1. TlIn₂I₃, 2D sheet: DFT (PBEsol) (remark: doubtful: it includes the strain energy of another functional's geometry) ΔE_mix vs. isostructural 2D InI and 2D TlI 0.602 meV atom⁻¹